When the germanium–vacancy complex (GeAl–VAl) in α-alumina (in its lowest form at each charge) is calculated with r2SCAN (remark: the spin is unsure; the supercell may bias an open shell's anisotropy; not checked against measurements), the lowest principal value of the elastic dipole (positive if it expands the crystal) (charge 0) is 3.4 eV, the middle principal value of the elastic dipole (positive if it expands the crystal) (charge 0) is 3.4 eV and the highest principal value of the elastic dipole (positive if it expands the crystal) (charge 0) is 8.8 eV.

We ran HSE06 on the carbon–yttrium complex (CO–YHf) in polar orthorhombic hafnium oxide (Pca2₁, no. 29) (in its lowest form at each charge) (remark: not checked against measurements) and found that its lowest principal value of the elastic dipole (positive if it expands the crystal) (charge -1, Fermi level at the valence band top) is 6.8 eV, its middle principal value of the elastic dipole (positive if it expands the crystal) (charge -1, Fermi level at the valence band top) is 11.9 eV and its highest principal value of the elastic dipole (positive if it expands the crystal) (charge -1, Fermi level at the valence band top) is 24.4 eV.

When the magnesium–tellurium complex (MgGa–TeAs) in zinc-blende gallium arsenide (F4̄3m, no. 216) (in its lowest form at each charge) is calculated with r2SCAN, the lowest principal value of the elastic dipole (positive if it expands the crystal) (charge 0) is 7.2 eV, the middle principal value of the elastic dipole (positive if it expands the crystal) (charge 0) is 9.3 eV and the highest principal value of the elastic dipole (positive if it expands the crystal) (charge 0) is 9.3 eV.

We ran DD-r²SCAN on the carbon–sulfur complex (CSi–SSi) in silicon-I (in its lowest form at each charge) and found that its lowest principal value of the elastic dipole (positive if it expands the crystal) (charge 0) is -19.0 eV, its middle principal value of the elastic dipole (positive if it expands the crystal) (charge 0) is -19.0 eV and its highest principal value of the elastic dipole (positive if it expands the crystal) (charge 0) is 3.5 eV.